Ru$_2$Cl$_3$Br$_3$ in Amm2 / rev-vdW-DF2 / formation energy from the elements -0.6 eV per atom
beta-Sn3N4 in P63/m, -4.5% uniaxial strain along [0001] / GGA-PBEsol (remark: doubtful: the gap is so narrow that the bands may be crossed or inverted) / computed bandgap energy 0.1 eV [measured: unstrained Sn3N4 (γ, spinel, Fd-3m): band gap 1.55 eV]
HfSSe in R3m / HSE06@PBE / computed bandgap energy 1.1 eV
NaEuZn$_2$ in P4/mmm / GGA-PBE / mean density of states in a window of roughly ±0.4 eV centred on E$_F$ 1.114 states/eV per atom / maximum atom-resolved spin moment 6.570 μB